Formula  Symmetry  Case  Method  Remark  Result
Rb$_{2}$AgNiF$_{6}$ (1 1 0)  #225  film thickness 8.9 Å  r²SCAN  -  average distance from each atom to its closest neighbor 2.115 angstrom; slab thickness between the outermost nuclei 8.409 angstrom; minimum distance between any two atoms 1.794 angstrom
hexagonal close-packed titanium (10$\bar{1}$1)  -  film thickness 19.8 Å  r²SCAN  -  average distance from each atom to its closest neighbor 2.842 angstrom; slab thickness between the outermost nuclei 18.03 angstrom; minimum distance between any two atoms 2.801 angstrom
WCr  Pm-3m  (110) surface, 8.5 Å film  r²SCAN  -  average distance from each atom to its closest neighbor 2.541 angstrom; slab thickness between the outermost nuclei 6.302 angstrom; minimum distance between any two atoms 2.515 angstrom
BaNiSi (0 0 1)  #64  film thickness 11.3 Å  r²SCAN  -  average distance from each atom to its closest neighbor 2.565 angstrom; slab thickness between the outermost nuclei 9.900 angstrom; minimum distance between any two atoms 2.123 angstrom
MnNi$_{3}$ (1 0 0)  #139  film thickness 7.0 Å  PBEsol  -  average distance from each atom to its closest neighbor 2.424 angstrom; slab thickness between the outermost nuclei 5.502 angstrom; minimum distance between any two atoms 2.389 angstrom
SrAg2GaS4  -  (100) film, about 10 Å thick (on the ordered crystal's own axes), with O for the outermost S  PBEsol  -  average distance from each atom to its closest neighbor 2.221 angstrom; thickness d from the bottommost to the topmost atom 8.216 angstrom; nearest-neighbor distance between a substituted site and the rest of the film 1.842 angstrom
Mg$_{4}$Pt$_{3}$ (0001)  #166  film thickness 14.1 Å  r²SCAN  -  average distance from each atom to its closest neighbor 2.666 angstrom; slab thickness between the outermost nuclei 12.40 angstrom; minimum distance between any two atoms 2.660 angstrom
EuFeO$_{3}$ (1 0 0)  #62  film thickness 5.3 Å  PBEsol  not the ground state  average distance from each atom to its closest neighbor 1.930 angstrom; slab thickness between the outermost nuclei 4.558 angstrom; minimum distance between any two atoms 1.757 angstrom
Ti4VFe5  P4/mmm  (110) surface, 8.2 Å film  r²SCAN  doubtful  average distance from each atom to its closest neighbor 2.530 angstrom; slab thickness between the outermost nuclei 6.452 angstrom; minimum distance between any two atoms 2.468 angstrom
TiPtO$_{4}$ (1 0 0)  #109  film thickness 9.7 Å  r²SCAN  -  average distance from each atom to its closest neighbor 1.915 angstrom; slab thickness between the outermost nuclei 9.056 angstrom; minimum distance between any two atoms 1.805 angstrom
La$_{2}$Ir$_{2}$Ni (1 0 0)  #71  film thickness 4.3 Å  r²SCAN  -  average distance from each atom to its closest neighbor 2.569 angstrom; slab thickness between the outermost nuclei 2.899 angstrom; minimum distance between any two atoms 2.375 angstrom
IrCo (10$\bar{1}$0)  #164  film thickness 4.6 Å  PBEsol  -  average distance from each atom to its closest neighbor 2.450 angstrom; slab thickness between the outermost nuclei 2.850 angstrom; minimum distance between any two atoms 2.391 angstrom